Calculations on hafnium diselenide (HfSe2) (space group R-3m) with r²SCAN+D3(BJ) yield a single-crystal elastic constant C44 of 4.47 GPa and a νH of 0.269. Calculations on substitutional Te on the Ti site in 1T-titanium diselenide (space group P-3m1) (1 in 9) with HISS yield a density of states within about 0.4 eV of the Fermi energy of 0.026 states/eV per atom.